Calculated properties

(100) rutile GeO₂ surface in P4₂/mnm, no. 136, t_film = 8.9 Å
functional: LDA
ionization potential: 8.6 eV

In2AlAs3 in C2, (100) surface, 6.3 Å film
functional: r²SCAN+D3(BJ)
ionization potential: 5.3 eV

(010) Si₅CGe₄ surface in Cm, no. 8, t_film = 7.5 Å
functional: HSE06
ionization potential: 4.6 eV

nickel selenide NiSe₂, two-dimensional structure
functional: HSEsol
ionization potential: 5.1 eV

(100) ordered CdS₀.₆Se₀.₄ surface in Immm, no. 71, t_film = 7.7 Å
functional: SCAN+rVV10
ionization potential: 5.4 eV

calcium chromium nitride Ca₃CrN₃ in Cmcm, no. 63, (001) facet, t_film = 5.0 Å
functional: HSE06
ionization potential: 3.5 eV

(100) ordered In₀.₆Ga₀.₄P surface in I4̄m2, no. 119, t_film = 4.0 Å
functional: HSE06
ionization potential: 5.8 eV

ZrS₂Br₂, Sb substitutional on S (site 1 of 2) in a sheet, 25% Sb-doped
functional: WC
remark: doubtful
ionization potential: 5.4 eV

Sb4Se3Te3, neutral Te vacancy (site 1 of 3) in a sheet, 20-atom cell
functional: PBEsol
remark: doubtful
ionization potential: 4.8 eV

thallium copper titanium telluride TlCuTiTe₃ in P2₁/m, no. 11, (010) facet, t_film = 7.8 Å
functional: HSE06
ionization potential: 5.3 eV

ordered In₀.₂₅Ga₀.₇₅Se₀.₇₅S₀.₂₅, two-dimensional structure
functional: PBEsol
ionization potential: 5.9 eV

(112̄0) ordered Rb₀.₅Na₀.₅PbAs surface in P3m1, no. 156, t_film = 10.7 Å
functional: AM05
ionization potential: 3.1 eV